transition-state theory on ωB97M-V//r2SCAN+rVV10 run on SiOCH model surface of methylated a-SiO2 (2.8 Si-CH3/nm², 1.4 OH/nm²), reaction O-H* + Ru(tmm)(CO)3 → O-Ru(CO)3(tmm·H)* (Ru(tmm)(CO)3 = tricarbonyl(trimethylenemethane)ruthenium) at a full inhibitor layer of (dimethylamino)dimethyl(octyl)silane (bound by SiMe2(nOct)(NMe2) + H* → SiC10H23* + C2H7N; 0.7 per nm²), cell footprint 1.45 nm², gas pressure set to 10 Pa (remark: not checked against measurements; one patch of a glass that a learned potential made; the slab may have a lower form; with estimated vibrations) finished: log10 of the rate constant from the adsorbed state in s⁻¹ at 250 °C = -13.1
transition-state theory on rev-vdW-DF2//r2SCAN+rVV10 run on a-Si3N4 (F: 4.3 nm⁻², NH: 4.3 nm⁻²), reaction Ru(tmm)(CO)3 → RuC7H6O3* (in which the surface's Si-N bond parts; Ru(tmm)(CO)3 = tricarbonyl(trimethylenemethane)ruthenium), cell footprint 1.16 nm², gas pressure set to 10 Pa (remark: this method missed its lab check on sticking probabilities; its edge-sharing tetrahedra may be unusually reactive; one patch of a glass that a learned potential made; the slab has a lower form; with estimated vibrations) finished: log10 of the rate constant from the adsorbed state in s⁻¹ at 250 °C = -5.5